{"formula": "reaction MoO2F2(g) + 1/4 (CH3)3CNH2(g) → Mo(s) + CO2(g) + 1/4 NH3(g) + 2 HF(g)", "xc": "rev-vdW-DF2", "remark": "this method missed its lab check, putting depositions too far uphill", "electronic reaction energy [eV]": 1.76, "reaction free energy with each gas at 1 bar (200 °C) [eV]": 0.49, "reaction free energy with each gas at 1 bar (300 °C) [eV]": 0.24, "reaction free energy with each gas at 1 bar (400 °C) [eV]": -0.01}
{"formula": "reaction Ru(tmm)(CO)3(g) + 11 H2O(g) → Ru(s) + 7 CO2(g) + 14 H2(g)", "case": "tmm: trimethylenemethane", "xc": "rev-vdW-DF2", "remark": "this method missed its lab check, putting depositions too far uphill", "electronic reaction energy [eV]": 3.61, "reaction free energy with each gas at 1 bar (200 °C) [eV]": -3.24, "reaction free energy with each gas at 1 bar (300 °C) [eV]": -4.16, "reaction free energy with each gas at 1 bar (400 °C) [eV]": -5.12}